{"compound": "rhombohedral MnPdS₂(112̄0) surface", "space_group": "R3̄m", "system": "9.3 Å slab", "method": "N12", "remark": "doubtful: it includes the strain energy of another functional's geometry", "surface formation energy [J/m²]": 0.6}